First-principles data

When La4Co3IrGe4 (I-42m) is calculated with PET-OMat-S (machine-learned potential), the aggregate shear-wave velocity VS is 1.766 km/s and the Debye characteristic temperature from elastic data is 211.3 K.